Calculated properties

Crystal, Space group, Case, Method, Result
BeZn3Se2Te2, Pmm2, at 3 GPa, r2SCAN-L, "calculated direct gap Eg,dir 1.873 eV"
ordered Rb0.5Li0.5Br, Immm, +1.5% uniaxial strain along [100], PBEsol, E_strained − E_unstrained 0.480 meV/atom; uniaxial stress (tension positive) 0.335 GPa